Compound & Symmetry & Case & Theory & Remark & Result \\
\hline
TaScO$_4$ & P-4m2, no. 115 & - & SevenNet-l3i5+D3(BJ) (machine-learned potential) & without LO-TO splitting & top optical phonon 687 cm-1 \\
TiZrPb$_2$O$_6$ & Pmm2, no. 25 & - & GGA-PBEsol & doubtful & hole mass (harmonic mean over directions) 0.516 m_e \\
Sn2Si3Ge5 & R3m & +4.5% shear strain between [010] and [001] & GFN1-xTB (tight binding) & - & energy relative to the unstrained cell 4.320 meV/atom; shear stress 1.225 GPa \\
SnGe$_3$Se$_4$ & Cm, no. 8 & [001], [010] shear strain component = +6.75% & rev-vdW-DF2 & - & energy relative to the unstrained cell 16.24 meV/atom; shear stress 3.060 GPa \\